| Compound | Symmetry | Case | Method | Remark | Surface formation energy [J m⁻²] |
|---|---|---|---|---|---|
| ScNbO4 | C2/c | (010) surface, 10.5 Å film | DFT-HSE06 | doubtful: the cells may differ in a second way, such as a distortion that only some of them made, so their differences needn't come from the stated change | 0.95 |
| Ta5Mo2 | I4/mmm | (100) surface, 8.1 Å film | PET-OMAD-S (machine-learned potential) | - | 3.11 |
| VNi2Al | Fm-3m | (110) surface, 10.1 Å film | MACE-MPA-0 (machine-learned potential) | - | 1.77 |
| ZnCo3 | #166 | (10-10) surface, 5.1 Å slab | DFT-HSE06 | doubtful: it includes the strain energy of another functional's geometry | 1.76 |
| Zn6InGa8 | R-3 | (0001) surface, 9.4 Å film | PBEsol+D3 | doubtful: it includes the strain energy of another functional's geometry | 0.92 |
| Al2Ta3 | #127 | (101) surface, 10.8 Å slab | DFT-r2SCAN | - | 2.77 |
| HfNiGe | P63mc | (10-10) surface, 7.0 Å film | SevenNet-0 (machine-learned potential) | - | 1.84 |
| Ag2TeI4 | #87 | (100) surface, 12.0 Å slab | SCAN+rVV10 | doubtful: it includes the strain energy of another functional's geometry | 0.28 |